Simulation summary

| Crystal | Space group | System | Functional | Remark | Result |
|---|---|---|---|---|---|
| monoclinic YHOSe (100) | P2₁/m | 15.4 Å thick | DFT-HSE06 | - | ionization energy 5.7 eV |
| monoclinic Ba₆IrO₂ | C2/m | Sr at the Ba position (Sr_Ba) (next to 3 O), 1 of 18 replaced | DFT-r2SCAN | - | density of states within about 0.4 eV of the Fermi level 0.652 states/eV per atom |
| monoclinic TiMnO₄ (001) | P2/c | 9.7 Å thick | r²SCAN+rVV10 | not the ground state | ionization energy 7.0 eV |
| triclinic Ta₇VC₈ | P1̄ | B at the C position (B_C) (site 4 of 4), 1 of 16 replaced | N12 | - | density of states within about 0.4 eV of the Fermi level 0.356 states/eV per atom |
| trigonal Fe₆SiGe₂ | P31m | neutral Fe vacancy (V_Fe) (13-fold site), 27 atoms/cell | DFT-HSE06 | - | density of states within about 0.4 eV of the Fermi level 0.360 states/eV per atom; spin polarisation near the Fermi level -23.67 %; net spin moment of the cell 42.07 μB; largest spin moment on one atom 3.041 μB |
| tetragonal CoSn₂ | I4/mcm | Sb at the Sn position (Sb_Sn), 25% Sb doping | DFT-r2SCAN | - | lattice constant a 6.283 Å; lattice constant c 5.524 Å; mean distance from the doped site to its 15 nearest neighbours 3.146 Å; change in volume per atom 0.836 % |
| tetragonal Sc₅CoAg₄ (110) | P4/mmm | 4.6 Å thick | DFT (LDA) | - | work function 3.1 eV |
| cubic Ta₃Pd | Pm3̄n | - | DFT-PBEsol | - | formation energy -0.2 eV/atom |
| rhombohedral Y₂PtTe (101̄0) | R3̄m | 10.6 Å thick | HISS | - | computed band gap 0.0 eV |
| YAgSnTe3 | P21/m | (110) surface, 7.6 Å film | HISS+SOC | doubtful: it includes the strain energy of another functional's geometry | surface energy 0.3 J/m2 |
| NbSe2ICl | P-1 | - | r²SCAN+D3(BJ) | - | computed widest gap near the Fermi level 1.171 eV; computed gap between filled and empty levels 1.171 eV |
| monoclinic Mg₄PdBi | C2/c | neutral Bi vacancy (V_Bi), 24 atoms/cell | SG4 | - | density of states within about 0.4 eV of the Fermi level 0.371 states/eV per atom |
| Ta2Nb4C3 | Cm | - | DFT-HSE06 | - | density of states within about 0.4 eV of the Fermi level 0.234 states/eV per atom |
| tetragonal CsCu₄Se₃ | P4/mmm | neutral Cu vacancy (V_Cu), 32-atom simulation cell, with respect to the elemental phases | SOGGA | doubtful: it includes the strain energy of another functional's geometry | formation energy 0.3 eV |
| Cs5HF4 | I4/m | (110) surface, 6.7 Å film | DFT-HSE06 | - | computed smallest direct gap 3.824 eV |
| hexagonal Au₂Zn₃Sn₂ | P6₃/mmc | Cu at the Au position (Cu_Au) (11-fold site), 1 of 12 replaced | r²SCAN+SOC | - | density of states within about 0.4 eV of the Fermi level 0.310 states/eV per atom |
| monoclinic CsSnFBr₂ (010) | P2₁/m | 13.1 Å thick | DFT-HSE06 | doubtful: the cells may differ in a second way, such as a distortion that only some of them made, so their differences needn't come from the stated change | ionization energy 6.0 eV |
| tetragonal NbNi (101) | P4/mmm | 13.2 Å thick | DFT-r2SCAN | - | density of states within about 0.2 eV of the Fermi level 1.056 states/eV per atom |
| orthorhombic Fe₄PtNi | Pmmm | - | DFT-r2SCAN | doubtful: it relaxed to a cell whose proportions differ from the given one's by over 8% | density of states within about 0.2 eV of the Fermi level 0.592 states/eV per atom; spin polarisation near the Fermi level -57.09 %; shear modulus (Hill average) 68.19 GPa; Young's modulus (Hill average) 183.0 GPa; largest spin moment on one atom 3.091 μB; Poisson's ratio (Hill average) 0.342 |
| monoclinic BaAgAuS₂ | C2/m | neutral Ba self-interstitial (Baᵢ), 30 atoms/cell | B1WC | - | computed widest gap near the Fermi level 1.594 eV; computed gap between filled and empty levels 1.594 eV |
| Pt5Ni3Ge7Si | Pm | - | r²SCAN+rVV10 | - | density of states within about 0.4 eV of the Fermi level 0.293 states/eV per atom |
| orthorhombic Nb₃SeS | Cmcm | - | MS-B86bl | doubtful: it includes the strain energy of another functional's geometry | formation energy -0.6 eV/atom |
| trigonal Ti₃Pd₄In₂ (101̄0) | P3̄m1 | 7.7 Å thick | r²SCAN+D3(BJ) | - | work function 4.2 eV |
| Sc2Te3 | C2/m | (010) surface, 6.1 Å film | HSEsol | - | computed band gap 1.4 eV |
| tetragonal Sc₂ZrGa₉ | P4/mmm | neutral antisite Zr on the Sc sublattice (Zr_Sc), 24-atom simulation cell, with respect to the elemental phases | DFT-PBEsol | - | formation energy 0.1 eV |
| PtAuGa2 | P-3m1 | - | WC | - | density of states within about 0.4 eV of the Fermi level 0.384 states/eV per atom |
| tetragonal HfZrTi₂N₄ (110) | P4mm | 8.8 Å thick | r²SCAN+rVV10 | - | computed band gap 0.0 eV |
| hexagonal Sc₄InC₂S (112̄0) | P6̄m2 | 6.7 Å thick | HISS | - | work function 3.1 eV |
| tetragonal Ti₄O₅ | I4/m | vanadium at the Ti position, 1 of 16 replaced | DFT-r2SCAN | - | substitution energy 0.9 eV |
| tetragonal Fe₂Al (110) | I4/mmm | 10.1 Å thick | HISS | - | computed band gap 0.0 eV |
| monoclinic Ti₃W₅ | C2/m | neutral W vacancy (V_W) (next to 2 Ti and 12 W), supercell of 24 atoms, under titanium-rich conditions | r²SCAN+SOC | doubtful: it includes the strain energy of another functional's geometry | formation energy 4.4 eV |
| trigonal SrPb₂Te₃ (112̄0) | P3̄m1 | 6.9 Å thick | DFT-HSE06 | - | mean distance to the nearest neighbour 3.109 Å; distance between the film's outermost nuclei 4.633 Å; shortest distance between two atoms 3.033 Å |